Calculated properties

When monoclinic Li3In2Se4F (Cm) is calculated with r2SCAN, the calculated least direct gap is 1.94 eV.
When orthorhombic K2ZnSn (Cmcm) is calculated with HSE06, the calculated least direct gap is 0.95 eV and the calculated band gap with spin-orbit coupling is 0.60 eV.
We ran PBEsol on orthorhombic Ti3Mn4AlH (Pmmm) and found that its volume is 11.6 Å³/atom.
We ran r2SCAN on triclinic Ba2V2Se5 (P-1) and found that its volume is 29.6 Å³/atom.
We ran r2SCAN on alpha-MgH2 (P42/mnm) and found that its net magnetic moment is 0.00 μB/atom.
We ran r2SCAN on a (113)-oriented surface of tetragonal ZrNb3Fe8 (P-4m2) and found that its surface energy is 2.68 J/m2.
When orthorhombic Sr2Fe2Rh3B4 (Fmmm) is calculated with r2SCAN, the volume is 13.6 Å³/atom.
When orthorhombic Ga2Si (Pmna) is calculated with r2SCAN, the formation energy is 0.05 eV/atom.
We ran r2SCAN on hexagonal SrPdSc2O6 (P6_3/mcm) and found that its net magnetic moment is 0.00 μB/atom.
When tetragonal Cs4Sb2I3Cl9 (P4mm) is calculated with HSEsol, the volume is 34.8 Å³/atom.
We ran r2SCAN on tetragonal germanium (Ge) (I4_1/a) and found that its formation energy is 0.18 eV/atom.
We ran HSE06 on Bi3SbTe6 (P21/m) and found that its calculated band gap is 0.95 eV.
When trigonal FeAl3N4 (P3m1) is calculated with r2SCAN, by a search for non-collinear orders, the net moment with spins free to turn is 0.00 μB per formula unit.
We ran r2SCAN+U+rVV10 on monoclinic BiCo2GaO5 (P2_1/c) and found that its formation energy is -1.50 eV/atom.
We ran r2SCAN+U on triclinic Fe3Cr2O6 (P-1) and found that its volume is 10.4 Å³/atom.
We ran r2SCAN on Hf2Zr2Mo3Mn5 (P-6m2) and found that its bulk modulus is 119 GPa.
We ran r2SCAN on triclinic Ru2AgGe (P1) and found that its volume is 14.9 Å³/atom.
When a (110)-oriented surface of orthorhombic ZrFe2Co6Al3 (Immm) is calculated with r2SCAN, the surface energy is 2.55 J/m2.
When AgCuGa2Se4 (I-4) is calculated with r2SCAN, the net magnetic moment is 0.00 μB/atom.
We ran r2SCAN on orthorhombic YRhTiO5 (Cmc2_1) and found that its density is 5.90 g/cm³, its energy above competing phases is 157 meV/atom and its cohesive energy is 6.19 eV/atom.
We ran r2SCAN on orthorhombic SrSc2IrO6 (Pnma) and found that its net magnetic moment is 0.00 μB/atom.
We ran r2SCAN on hexagonal InGe3N3 (P6_3/m) and found that its volume is 17.5 Å³/atom.
When orthorhombic FeCrTe5 (Pnnm) is calculated with r2SCAN+rVV10, the largest atomic moment is 3.25 μB, the magnetisation is 0.39 T, the size of the spin polarisation at Fermi level is 8 % and the lead of parallel spins over the best other order is 7 meV per magnetic atom.
We ran r2SCAN+rVV10 on monoclinic IrPtSnSiSb (Pc) (non-spin-polarized) and found that its volume is 19.6 Å³/atom.
When hexagonal Ti4Mn2SiC5 (P6_3/mmc) (double counting: fixed, bands: r2scan, kelvin: 600) is calculated with r2SCAN+DMFT at 600 K with a fixed double counting, paramagnetic, the paramagnet's gap by DMFT is 0.0 eV, the paramagnet's largest lasting local moment along one axis by DMFT is 0.90 μB and the largest instantaneous local moment along one axis by DMFT is 2.08 μB.
When monoclinic GeSeS3 (C2) is calculated with r2SCAN+rVV10, the calculated band gap is 1.58 eV.
When rhombohedral Cu3Si3B2 (R-3m) is calculated with r2SCAN, the net magnetic moment is 0.00 μB/atom.
When trigonal FeRhAl2 (P-3m1) is calculated with r2SCAN, the formation energy is -0.58 eV/atom.
When trigonal Au3Ru2Mo3O15 (P3) is calculated with r2SCAN, the largest atomic moment is 1.26 μB, the magnetisation is 0.00 T and the lead of parallel spins over the best other order is -7.3 meV per magnetic atom.
Experimentally, Li2O (Fm-3m) has a cohesive energy of 4.01 eV per atom (heats of formation). When cubic dilithium oxide (Li2O) (Fm-3m) is calculated with AFQMC on cohesion (with the RPA's size correction), the cohesive energy by AFQMC is 4.03 eV per atom and the share of the cohesive energy that comes from correlation is 34 %.
When tetragonal LuCo (I4_1/amd) is calculated with r2SCAN, the bulk modulus is 80 GPa.
We ran r2SCAN+U on Ga2CrO5 (C2/m) (remark: the magnetic order is undecided) and found that its largest atomic moment is 1.78 μB, its magnetisation is 0.25 T and its lead of parallel spins over the best other order is 0.0 meV per magnetic atom.